DFT results

Calculations on an O atom (neighbours Ga at 1.87 Å (which has 4 O), Zn at 2.00 Å (4 O), In at 2.04 Å (4 O); 2.48 Å from the defect) at an O vacancy (charge +2; the missing O was bonded to 1 In, 1 Ga and 1 Zn; nearest metals In at 2.2 Å, Ga at 2.3 Å, Zn at 2.4 Å, Zn at 3.2 Å and Zn at 3.3 Å) in amorphous In-Ga-Zn oxide (In:Ga:Zn = 1:1:2) with r²SCAN (remark: not checked against measurements; a learned potential made the glass; without the cell's charged background, about 0.2 eV higher per unit of positive charge; with the core hole its sign may differ) yield an O 1s XPS binding energy shift (initial-state approximation) referenced to the mean of all O sites in the defect-free film of 0.42 eV and an initial-state O 1s core-level binding energy shift relative to the same atom in the defect-free structure of 0.75 eV.
Calculations on an O atom (bonded to 3 In; 3.35 Å from the defect) at interstitial H (charge +1; as a hydroxyl; nearest metals In at 2.6 Å, In at 2.7 Å, In at 2.7 Å, Zn at 2.9 Å and Ga at 2.9 Å) in amorphous oxide with a metal composition of In:Ga:Zn = 5:1:6 with r²SCAN (remark: not checked against measurements; a learned potential made the glass; includes a lasting rearrangement of the glass; without the cell's charged background, about 0.2 eV higher per unit of positive charge; with the core hole its sign may differ) yield an O 1s XPS binding energy shift (initial-state approximation) referenced to the mean of all O sites in the defect-free film of -0.29 eV and an initial-state O 1s core-level binding energy shift relative to the same atom in the defect-free structure of 0.38 eV.
With r²SCAN, we obtain for an O atom (bonded to 1 In and 2 Ga; 1.85 Å from the defect) at an O vacancy (charge +2; the missing O was bonded to 3 Ga; nearest metals Ga at 2.3 Å, Ga at 2.3 Å, Ga at 2.9 Å, Zn at 3.0 Å and Ga at 3.0 Å) in amorphous In-Ga-Zn oxide (In:Ga:Zn = 1:4:1) (remark: not checked against measurements; a learned potential made the glass; includes a lasting rearrangement of the glass; without the cell's charged background, about 0.2 eV higher per unit of positive charge; with the core hole its sign may differ) an O 1s XPS binding energy shift (initial-state approximation) referenced to the mean of all O sites in the defect-free film of 0.15 eV and an initial-state O 1s core-level binding energy shift relative to the same atom in the defect-free structure of 0.25 eV.
Calculations on an O atom (bonded to 3 In; 3.07 Å from the defect) at an O vacancy holding one H (charge -1; as H on metal; the missing O was bonded to 1 In and 2 Zn; nearest metals Zn at 1.8 Å, In at 2.4 Å, Zn at 2.4 Å, In at 3.4 Å and Zn at 3.7 Å) in amorphous In-Zn oxide (In:Zn = 1:1) with r²SCAN (remark: not checked against measurements; a learned potential made the glass; it may ionize in a larger cell; metals trap two of the electrons, and in HSE06 such forms are almost never as stable as charge +1; without the cell's charged background, about 0.2 eV higher per unit of positive charge; with the core hole its sign may differ) yield an O 1s XPS binding energy shift (initial-state approximation) referenced to the mean of all O sites in the defect-free film of -0.28 eV and an initial-state O 1s core-level binding energy shift relative to the same atom in the defect-free structure of -0.05 eV.